First-principles data

Crystal; Symmetry; System; Method; Result
Ag2In2IClBr2; P4mm; -; DFT (LDA); volume 30.9 Å³ per atom
SnCO4; I-4; +2.4% biaxial strain in the (001) plane; DFT-PBEsol; calculated smallest direct gap 3.104 eV
Ta3NbNi8; P3m1; -; DFT-r2SCAN; density of states within about 0.4 eV of the Fermi level 1.230 states/eV per atom
CrMoC2; R-3m; -; PET-OMat-S (machine-learned potential); formation energy 0.12 eV per atom